Simulation summary

compound & space group & case & functional & remark & energy relative to the Cm ordering [meV/atom] \\
\hline
triclinic indium aluminum gallium selenide In$_{2}$AlGa$_{3}$Se$_{6}$ & No. 1 & ordered variant in P1 & MACE-MPA-0 (machine-learned potential) & doubtful: it includes the strain energy of another functional's geometry & -3.974 \\